Calculated properties

compound; symmetry; system; functional; result
ZnHfO₃; R3c, #161; +0.75% uniaxial deformation along [11̄00]; DFT-PBEsol; static dielectric constant 30.8
MgTaIr₂; I4/mmm, #139; -; DFT-PBEsol; "lowest optical phonon at the zone centre (negative if imaginary) 120.8 cm⁻¹; resistivity from phonons at 300 K (in the basal plane) 64.83 μΩ cm; resistivity from phonons at 300 K (along c) 4.611 μΩ cm; electron-phonon coupling constant λ 0.226; electrons' mean free path at 300 K 19.14 nm"